compound  system  theory  ionization energy [eV]
SrH2S2  sheet, two layers, parallel, H over Sr  r²SCAN+D3(BJ)  5.46
Sc₂Se₃  isolated sheet, bilayer, one layer rotated by 180°, Se over deeper-lying Se  N12-SX  6.79